compound & system & functional & remark & adsorption energy E$_{ads}$ (negative = exothermic) [eV] \\
\hline
NH$_2$ on 1 ML OH-capped 4H-SiC(0001) (one OH atop each top Si) & molecularly adsorbed at 1.02 per nm² & HSE06-D3//r2SCAN+rVV10 & not checked against measurements; an idealized termination & -0.31 \\
HCl adsorbate on a clean bixbyite Y$_2$O$_3$(111) slab & molecularly adsorbed at 0.52 per nm² & r2SCAN+rVV10 & not checked against measurements; at best metastable, as a reacted form is lower in r2SCAN+rVV10 & -0.44 \\